RPBE-D3//r2SCAN+rVV10 predicts that SiCl2 adsorbate on dimerized Si0.5Ge0.5(100), 2×1 reconstruction, every dimer atom carrying exactly one H (adsorbed as the whole molecule, 0.82 per square nanometre) (remark: not checked against measurements; one random arrangement of the alloy; at best metastable, as a reacted form is lower in r2SCAN+rVV10) has an adsorption energy E_ads (negative = exothermic) of -0.63 eV. HISS predicts that manganese on the silicon site in 4H-SiC (k configuration on the Si sublattice, M(q = 0) = 3 μ_B, M(q = -1) = 4 μ_B) (remark: such values missed their lab check) has a vertical photoluminescence energy for electron capture at charge 0 of 1.70 eV, a vertical photoionization energy for electron emission from charge state -1 of 2.41 eV, a vertical optical emission energy, defect to valence band, charge -1 before capture of 1.27 eV and a vertical photoionization energy for hole emission from charge state 0 of 1.98 eV. RPBE gives Cu5 cluster on Cu(111) (most favorable adsorption geometry found, cluster unreacted with the surface) (remark: the same calculation in r2SCAN+rVV10 missed its lab check) an island binding energy per atom with respect to well-separated adatoms (> 0 if bound) of 0.26 eV, an adatom detachment energy (one atom, final state an isolated adatom) of 0.46 eV, an E_f/atom, referenced to the bulk metal of 0.44 eV, an energy released per atom on forming the adsorbed cluster from free gas-phase atoms (positive if exothermic) of 2.60 eV and an E_frag (3 + 2 atoms, fragments adsorbed) of 0.72 eV. r2SCAN ΔSCF predicts that an O atom (neighbours Ga at 1.89 Å (which has 4 O), Zn at 1.97 Å (3 O), Zn at 2.09 Å (5 O), In at 2.16 Å (5 O); 2.58 Å from the defect) at an O vacancy (charge +2; the missing O was bonded to 2 In and 2 Zn; nearest metals In at 2.2 Å, In at 2.3 Å, Zn at 2.4 Å, Zn at 2.8 Å and Zn at 3.0 Å) in amorphous In-Ga-Zn oxide (In:Ga:Zn = 3:1:1) (remark: not checked against measurements; a learned potential made the glass; without the cell's charged background, about 0.2 eV higher per unit of positive charge) has a ΔEB(O 1s) with respect to the pristine-film O average of 1.05 eV. PBE0-D3(BJ)/SMD//B3LYP-D4 with 12 explicit outer waters gives the dissociation of [Ni(C2H4NO2)(H2O)4]⁺ into [Ni(C2H4NO2)(OH)(H2O)3] and H⁺ in aqueous solution (ligand, in any protonation state: glycinate) (remark: the same calculation in ωB97M-V/SMD missed its lab check; the method's mean absolute error on like measurements is 2.2 log units) an acid dissociation constant (pKa) at 25 °C of 8.0. TASK on r2SCAN geometries gives F-43m InP containing 6.1×10²⁰ cm⁻³ of Ge_In defects (3.12% of In sites) (non-SOC calculation, ordered array of charge-neutral dopants, undoped r2SCAN+rVV10 cell parameters) (remark: not checked against measurements; its carriers are neither clearly free nor bound) a net magnetisation per impurity atom of 0.81 μB, a local spin moment m_Ge of 0.17 μB and a moment carried by the atoms neighbouring germanium of 0.24 μB. r2SCAN-D4//ωB97X-D3(BJ) predicts that gaseous Ir(OMe) (name: methoxoiridium) (remark: the singlet is spin-contaminated, so the true gap is probably about twice this) has a ΔE(triplet → singlet) excluding zero-point energy of 0.23 eV. PBEsol ΔSCF on r2SCAN+rVV10 geometries gives an N atom (in NH2; bonded to 2 H, and to O of the surface; accepting an H bond from O) of reacted NH (turned into NH2 (with H from the slab, on O)) on a-Al2O3 with OH coverage of 7.2 nm⁻² (adsorbed at an areal density of 0.90/nm²) (remark: not checked against measurements; one small patch, and a learned potential made the glass; the surface is metastable, as it has a lower form; other products may be lower) a XPS chemical shift of N 1s vs. N bonded to 3 H in NH3(g) of 0.47 eV. PBEsol ΔSCF on HSE06 geometries predicts that an added Se atom (bonded to 2 Si at 2.22 Å with an angle of 105°; 2.1 Å into the amorphous SiO2 from the interface) at an N dangling bond (backed by two Si) with Se in place of the N (charge 0; 2.1 Å into the amorphous SiO2 from the interface) in a stack of nitrided SiO2 film on the Si(001) substrate (remark: atoms' shifts narrowly missed their lab check; one small model of the interface) has a difference of the Se 3d binding energy from that of gaseous H2Se (the solid's counted from the valence band maximum of Si, and the gas's from the vacuum level) of -7.74 eV. HISS gives a missing zirconium atom in monoclinic ZrO2 (P21/c) (net magnetization 1 μB (q = -3), 0 μB (q = -4)) (remark: one charge is never the lowest (negative U); such values missed their lab check) a vertical photoluminescence energy for electron capture at charge -3 of 1.98 eV and a vertical photoionization energy for electron emission from charge state -4 of 5.40 eV. DFT-r2SCAN gives an O atom (neighbours Ga at 1.80 Å (which has 4 O), Zn at 1.99 Å (4 O), In at 2.06 Å (4 O); 2.81 Å from the defect) at interstitial H (charge -1; as H on metal; nearest metals In at 1.8 Å, Ga at 2.7 Å, Ga at 2.7 Å, Zn at 2.8 Å and Zn at 2.9 Å) in amorphous 1:3:2 indium-gallium-zinc oxide (remark: such values missed their lab check; a learned potential made the glass; usually not the lowest form at this charge) a ¹⁷O NMR quadrupolar coupling parameter C_Q of 4.22 MHz and an asymmetry parameter η of the electric field gradient tensor of 0.55. HSE06 ΔSCF on r2SCAN geometries predicts that the oxygen-vacancy pair (O_F–V_F) in fluorite CaF2 (charge 0, atom: O with 4 Ca at 2.21 to 2.29 Å and 4 F at 2.85 Å, part of the defect) (remark: such values missed their lab check) has an O 1s core-level binding energy shift relative to substitutional O on the F site in charge state -1 of 0.70 eV. ωB97M(2)//PBE0-D3(BJ) predicts that the gas-phase reaction HfCp2Me2 + HF → HfCpMe2F + CpH (remark: not checked against measurements; the barrier from the reactants' complex may be much higher) has an enthalpy of activation, ΔH‡, at T = 298 K for a single step, with separated reactants as the zero of enthalpy of 75.0 kJ mol⁻¹. DFT-PBEsol gives Ba-substituted rocksalt MgO (1 Ba_Mg per 16-f.u. cell) (stress-free, space group Im-3m, pseudocubic axes a ≤ b ≤ c, single domain at 0 K and fixed strain) (remark: the same calculation in r2SCAN+rVV10 missed its lab check; r2SCAN+rVV10 misses the rise in permittivity seen in real (Be,Mg)O films) a mean static relative permittivity of 21.0, a static k-value in the a direction of 21.0, a b-axis static k value of 21.0 and a static dielectric constant along c of 21.0. r2SCAN-D4//ωB97X-D3(BJ) gives the gas-phase dissociative ionization e⁻ + MoCp2Br2 → MoCpBr2⁺ + Cp + 2 e⁻ (remark: not checked against measurements) a 0 K thermochemical limit for the reaction of 9.45 eV. r2SCAN+rVV10 predicts that an unsupported 2-cation-layer (111) slab cleaved from ferroelectric o-HfO2 (Pca21) (4 adsorbed H2O per face in a 45 Å² cell, negative face given 1 H⁺ taken from the positive face, polar direction c) (remark: not checked against measurements) has a relative polar displacement (film center/bulk, along P_bulk) of 103 %, a magnitude of the cation off-centring relative to the anions, parallel to the surface, at the centre of the film of 0.232 Å and a polar shift of the cation sublattice against the anion sublattice at the slab center, toward the positive face of 0.184 Å.